First-principles data

1. amorphous mixed oxide of indium, gallium and zinc in the atomic proportions 5:1:6, In atom (bonded to 5 O; 3.55 Å from the defect) at an O vacancy holding two H (charge 0; as two H on metals; the missing O was bonded to 1 In, 1 Ga and 1 Zn; nearest metals Zn at 1.9 Å, Ga at 1.9 Å, In at 2.3 Å, Zn at 3.4 Å and Zn at 3.5 Å): r2SCAN (remark: not checked against measurements; a learned potential made the glass; with the core hole its sign may differ) initial-state indium 1s core-electron binding energy minus its mean value in the film without defects 0.36 eV, In 1s BE shift (initial state only, same atom, defective minus pristine) 0.01 eV
2. monoclinic IGZO [P2/m], N interstitial, Ga/Zn row ordering, q = +3: r2SCAN (remark: such values missed their lab check) O 1s XPS binding energy shift from the pristine host (initial-state approximation, one atom 4.3 Å away from the defect center) 1.36 eV, O 1s XPS binding energy shift from the pristine host (initial-state approximation, one atom 4.4 Å away from the defect center) 1.33 eV
3. non-crystalline Si$_2$N$_2$O, reaction Si-O + HF → Si-F + H-O of one molecule with one Si-O bond, single representative site, Si-O length 1.64 Å, attacked Si coordination 1 O + 3 N, leaving O coordination 2 Si, Si-O-Si angle 114 deg, intact molecule beside the bond: r²SCAN+rVV10 (remark: a learned potential made the glass) interatomic distance from the attacked Si center to the leaving-group O 1.64 Å, distance from the molecule-derived F to the attacked Si site 3.16 Å, distance between the attacking molecule's fluorine and the transferring hydrogen 0.98 Å, r(leaving O···transferred H) 2.65 Å
4. the gas-phase reaction CoCp(CO)(PF3) → CoCp(PF3) + CO: a collision-limit estimate on ωB97M(2)//PBE0-D3(BJ) (remark: not checked against measurements; far from the other functionals) maximum possible log10 k∞ at 200 °C, k∞ in s⁻¹ -15.7, maximum possible log10 k∞ at 300 °C, k∞ in s⁻¹ -9.7, maximum possible log10 k∞ at 400 °C, k∞ in s⁻¹ -5.5
5. Ge-O bond breaking by H$_2$PO$_4$⁻(aq) in GeO$_2$ modeled as a Ge(OH)$_3$-OGe(OH)$_3$ cluster, microsolvated by 3 extra waters, 1 mol/L etchant, associative route: ωB97M-V/SMD//B3LYP-D4 (remark: this method missed its lab check) electronic energy ΔE of the prereaction complex referenced to the free reactants -88.5 kJ/mol, ΔE$_{elec}$ of TS1 (Ge-O formation) vs. separated reactants -74.2 kJ/mol, electronic energy of the first intermediate (adduct) relative to the separated reactants -93.8 kJ/mol, electronic energy ΔE of the second TS (transfer of H) measured from the separated reactants -51.3 kJ/mol, INT2 (adduct) electronic energy relative to infinitely separated reactants -62.2 kJ/mol, electronic energy of TS3 (Ge-O bond cleavage) relative to the separated reactants -59.8 kJ/mol
6. gaseous TiCl(NH2)2⁻, triplet, anion of: diamidochlorotitanium: r²SCAN-D4//ωB97X-D3(BJ) (remark: the singlet is spin-contaminated, so the true gap may differ much; a ground state's spin is unsure) singlet–triplet electronic energy gap (E$_S$ − E$_T$) 0.08 eV
7. bare (111)-oriented copper surface, surface Cu atom (bonded to 9 Cu, and to Cl of the adsorbate; 0.1 Å above the adsorbate-free surface's top heavy atom; one of 3 alike) beside the adsorbed product of the step HfCl4 → HfCl3* + Cl*, surface coverage 1.14 nm⁻²: r²SCAN on r²SCAN+rVV10 geometries (remark: the product may have lower forms) Q$_{Bader}$ of Cu (ground state) 0.14 e, Bader charge on Cu in the core-hole state, including the charge of the hole 0.64 e
8. clean TiN(100), reaction [C4H7O]* + Ru(dmbd)(CO)3 → [C4H7O]Ru(dmbd)(CO)2* + CO (Ru(dmbd)(CO)3 = tricarbonyl(2,3-dimethylbutadiene)ruthenium) at a full inhibitor layer of butanal (bound by butanal → C4H7O* + ½ H2; 5.6 per nm²), less one molecule per cell,, 1.78 nm² supercell, gas pressure 10 Pa: transition-state theory on optB88-vdW//r²SCAN+rVV10 (remark: not checked against measurements; from a constrained structure, not a true saddle; its electronic state is in doubt; the final products' energy is unknown; with estimated vibrations) log10(net TOF / s⁻¹) at 150 °C, without competing reactions -38.8, log10(net TOF / s⁻¹) at 250 °C, without competing reactions -32.1, log10(net TOF / s⁻¹) at 350 °C, without competing reactions -27.5
9. HfSiO4 [I41/amd], F migration by the vacancy mechanism, path: the lowest for long-range travel, on O's site, paired with a vacancy of O, charge +1: DD-r²SCAN (remark: a rival form or path lies close; not checked against measurements) activation volume for migration (positive when the barrier increases with pressure) -0.2 Å^3, strain derivative of the migration barrier for biaxial strain in the (001) plane (tensile positive) -3 meV/%, smallest signed change in migration barrier per unit tensile strain over all orientations, uniaxial stress along [100] -13 meV/%, max. dE_m/dε over orientations (uniaxial stress ∥ [100], tensile ε > 0) 10 meV/%
10. displacement of 2 H$_2$O from [Zn(H$_2$O)$_6$]²⁺(aq) by C$_3$H$_3$N$_2$⁻(aq) to form [Zn(C$_3$H$_4$N$_2$)(OH)(H$_2$O)$_3$]⁺(aq), ligand, in any protonation state: imidazole: ωB97M-V/C-PCM//B3LYP-D4 with no outer waters (remark: the same calculation in ωB97M-V/SMD missed its lab check) common logarithm of the equilibrium binding constant at 25 °C 16.0
11. reaction SiHFCl$_2$(g) + e⁻ → SiHCl$_2$(g) + F⁻(g): PBE0-D3(BJ)//ωB97X-D3(BJ) (remark: not checked against measurements) minimum energy thermochemically required for the reaction at 0 K 3.15 eV
12. metathesis reaction MoOCl$_3$ + BH$_3$ → MoH(O)Cl$_2$ + BH$_2$Cl in the gas phase: ωB97M-V//ωB97X-D3(BJ) Eckart κ(T) for the highest transition state at T = 100 °C 1, Eckart κ(T) for the highest transition state at T = 200 °C 1, Eckart κ(T) for the highest transition state at T = 300 °C 1, Eckart κ(T) for the highest transition state at T = 400 °C 1
13. rupture of the Si–O bond of Si(NH$_2$)$_2$(OH)-OSiH$_3$ (a model cluster for silicon oxynitride) by a water molecule with the aid of H$_3$PO$_4$ in aqueous solution, microsolvated by 3 extra waters, 1 mol/L etchant, associative route: PBE0-D3(BJ)/SMD//B3LYP-D4 (remark: this method missed its lab check) Gibbs free energy of the fourth intermediate (adduct) relative to the separated reactants at 25 °C -49.6 kJ/mol, G(TS5, Si–O cleavage) − G(separated reactants) at 25 °C -18.7 kJ/mol, ΔG for forming the fifth intermediate, an adduct, from the separate reactants at 25 °C -55.5 kJ/mol, Gibbs energy of the sixth transition state relative to the separated reactants (Si-O forms, 25 °C) -4.6 kJ/mol, ΔG(isolated reactants → adduct IM6) at 25 °C -38.1 kJ/mol, relative Gibbs energy of adduct IM7 at 25 °C (separated reactants = 0) -26.9 kJ/mol
14. W (110), bare, reaction Hf(NMe2)4 → C8H23HfN4* + H* (by C-H scission; Hf(NMe2)4 = tetrakis(dimethylamido)hafnium) at a full inhibitor layer of methanesulfonic acid (bound by MeSO3H → CH3SO3* + ½ H2; 6.1 per nm²), 1.48 nm² supercell, gas pressure 10 Pa: transition-state theory on rev-vdW-DF2//r²SCAN+rVV10 (remark: not checked against measurements; a product has no bond to the surface, and might desorb; an inhibitor lifts off the surface, over an unknown barrier; an unconfirmed saddle; includes a rearrangement of the surface; the inhibitors move aside, over an unknown barrier; with estimated vibrations) decadic logarithm of the reverse reaction rate constant, k in s⁻¹, at 250 °C 3.1
15. polar orthorhombic (Pca21) ZrO2 with Ba on 3.12% of the cation sites and Nb on 6.25% of the cation sites, stress-free, one quasi-random Zr29Nb2BaO64 cell: r²SCAN+rVV10 (remark: not checked against measurements) average high-frequency dielectric constant ε$_∞$ 5.15
16. wurtzite AlN co-doped with Li (8.33% of cation sites) and Si (16.7% of cation sites), no applied stress, one SQS realization with cell contents Al$_{36}$Si$_8$Li$_4$N$_{48}$: LDA (remark: not checked against measurements) cell length a 3.067 Å, unit-cell parameter c 4.918 Å
17. Sn-doped InGaZnO$_4$ (R3m, 25% of Zn sites substituted, 3.1×10²¹ cm⁻³), crystal with Ga and Zn in separate layers, periodic array of neutral dopants, at the undoped r2SCAN lattice, site symmetry 3m: r2SCAN (remark: not checked against measurements) average Sn nearest-neighbor distance 2.177 Å, smallest first-neighbour distance around tin 2.168 Å, d$_{max}$(Sn–NN) 2.205 Å, off-site displacement of the tin atom 0.03 Å, average nearest-neighbor distance of the replaced atom in the undoped crystal 1.987 Å
18. gaseous MgCp(NHMe), name: (cyclopentadienyl)(methylamido)magnesium: ωB97M-V//ωB97X-D3(BJ) (remark: the ion is at best metastable) Mg 3s character of the excess-electron orbital in the relaxed anion 52 %, weight of the relaxed anion's excess-electron orbital outside the span of the occupied free-atom shells 37 %, root-mean-square orbital radius r$_{rms}$ of the excess electron (relaxed anion) 3.0 Å
19. the gas-phase dissociative ionization e⁻ + Co(allyl) → Co + allyl⁺ + 2 e⁻: CCSD(T)//ωB97X-D3(BJ) (remark: not checked against measurements) minimum energy thermochemically required for the reaction at 0 K 10.26 eV
20. bare Si(100), with buckled dimers (p(2×2)), C atom (bonded to 3 H and N; C-N 1.46 Å) of intact adsorbed HfCp(NMe2)3, coverage 0.85 per nm²: r²SCAN+rVV10 (remark: partly dissociated, with a bond stretched by over 18%) shortest C-H bond distance 1.08 Å, C-H bond length (max) 1.10 Å, height h above the top non-H atom of the adsorbate-free slab 2.6 Å
21. Cu$_2$O(100) slab with 5.6 bridge-bonded OH per nm² (native Cu oxide model), reaction RuO4 → RuO3* + O*, slab cell with a surface area of 1.43 nm²: optB88-vdW//r²SCAN+rVV10 (remark: r2SCAN+rVV10 missed its lab check on barriers; a lower path may exist; a spin crossing wasn't calculated; a structure isn't fully relaxed; its electronic state is in doubt) transition-state energy relative to the separated reactants -0.55 eV
22. amorphous ternary oxide containing indium and gallium in a mole ratio of 3 to 1, O atom (bonded to 2 In and 1 Ga at 1.83 to 2.18 Å), pristine, quenched model 1: HSE06 on r²SCAN geometries (remark: such values missed their lab check; a learned potential made the glass) C_Q(¹⁷O) 4.72 MHz
23. thermal ALD of CoSi on Co/Si-terminated CoSi(100) using the pulse sequence Co(acac)2/SiCl$_4$/H$_2$, doses: 10 Pa for 2 s then 100 Pa for 10 s then 100 Pa for 10 s, with 5 s purges, acac: acetylacetonate: a mean-field microkinetic model on rev-vdW-DF2 (worse than guessing on published processes) (remark: this model missed its lab check; growth from the precursor alone may be false; the model has no sink for the precursor's carbon, so any that stays limits growth; some by-products' volatility is assumed; no growth of CoSi, with solid SiO2 favoured; that may be false, as this functional puts deposition too far uphill; not yet steady) net Co GPC at 100 °C 0.0077 atoms/nm², net Si GPC at 100 °C 0.0099 atoms/nm²
24. zincblende SiGe, vanadium interstitial, ordered alloy, total magnetic moment 2 μB for q = +1 and 1 μB for q = 0, metastable configuration for q = +1: HISS + one-dimensional multiphonon theory with HSE06 coupling (remark: a lower electronic state was found; the spin is unsure; the carrier changes its orbital on the way; from an extrapolated curve; near or past the s-wave limit, so it only shows fast capture; such values missed their lab check badly, and real capture can be far faster) direct multiphonon electron capture cross-section at room temperature, charge state +1 1.4e-13 cm²
25. aqueous cleavage of the Si-H bond of Si(SiH3)3-H (a cluster model of silicon) by HO2⁻ (keeping its O-O bond), microsolvated by 3 extra waters, 1 mol/L etchant, associative route: LC-ωPBE-D3(BJ)/SMD//B3LYP-D4 (remark: this method missed its lab check) activation free energy at 25 °C (largest rise from the reactants or any earlier minimum) 88.7 kJ/mol, log10 of the reaction rate per bond in 1/s from the Eyring equation at 25 °C with 1 M etchant -2.7
26. CpH adsorbed on bare Mo(110), molecularly adsorbed at 0.89 per nm²: rev-vdW-DF2 shortest bond from adsorbate C to surface Mo 2.25 Å
27. amorphous SiC:H dielectric whose H atomic fraction is 42% (represented by Si$_{40}$C$_{44}$H$_{60}$), reaction Si-CH3 + H2 → Si-H + CH4 of one molecule with one Si-CH3 bond, single typical site, bond length 1.88 Å, first shell of target Si: 4 C, of leaving C: 3 H and 1 Si, angles to the bond at C: 106°, 108°, 120°: r²SCAN+rVV10 (remark: the glass is a bond-switching model) zero-point correction ΔE$_{ZPE}$ for the intact molecule adjacent to the bond before reaction (vs. isolated molecule and pristine glass) 0.10 eV, vibrational zero-point term in the reaction energy (starting from the free molecule and the gas-free glass, ending with the by-product as free gas) 0.17 eV
28. CsCl-type RuSi [Pm-3m], r2SCAN structure: r²SCAN + spin-orbit coupling mean Fermi velocity v$_F$ 11.6 ×10⁵ m/s
29. amorphous HfO$_2$ with 6.7×10¹⁴ OH/cm², reaction O-H* + HfCl4 → O-HfCl3* + HCl at a full inhibitor layer of aniline (bound by aniline + OH* → C6H6N* + H2O; 4.2 per nm²), less one molecule per cell,, 1.19 nm² supercell, gas pressure 10 Pa: transition-state theory on optB88-vdW//r²SCAN+rVV10 (remark: not checked against measurements; from a constrained structure, not a true saddle; one patch of a glass that a learned potential made; the top may be a constrained point on the way into the layer; with estimated vibrations) Arrhenius E$_a$ of the reaction from the adsorbed state at 250 °C 0.35 eV, base-10 logarithm of the unimolecular rate constant from the adsorbed state in s⁻¹ at 250 °C 10.1, log10 of the fraction of impinging molecules that react at 250 °C -1.5
30. hydrogenated amorphous silicon carbonitride (SiCN:H) with 21% H (modelled as Si46N32C26H28), one Cl2 molecule, at one cell's lowest site, centred 1.77 Å from the nearest atom of the undisturbed glass, closest contact Cl to H 1.93 Å, at rest: r²SCAN+rVV10 (remark: the glass is a bond-switching model; for the intact gas, which may also react with the glass) highest harmonic frequency of the guest (host atoms fixed) 340 cm⁻¹, 2nd highest harmonic frequency of the guest (host atoms fixed) 260 cm⁻¹, harmonic wavenumber ν̃ of the 3rd highest guest mode in a rigid glass matrix 230 cm⁻¹, harmonic vibrational frequency of the guest's 4th highest mode with the glass atoms frozen 180 cm⁻¹, harmonic vibrational frequency of the guest's 5th highest mode with the glass atoms frozen 160 cm⁻¹, harmonic vibrational frequency of the guest's 6th highest mode with the glass atoms frozen 130 cm⁻¹
31. NH$_2$N* → NH$_2$* + N* on Ni(111): RPBE//rev-vdW-DF2 (remark: not checked against measurements) reaction energy at infinite separation of the adsorbed species -0.68 eV
32. β-gallium oxide, C interstitial, charge +3, spin 1/2, about Cs symmetry, nucleus: Ga with 6 O at 1.87 to 2.16 Å, 2.56 Å from the atom with the most spin: DD-PBE0 on HSE06 geometries (remark: this charge is never the stable one; the isotropic part lacks core polarization) isotropic hf interaction constant a of ⁶⁹Ga 118 MHz, dipolar hyperfine coupling T(⁶⁹Ga) (A∥ = A$_{iso}$ + 2T) 2.65 MHz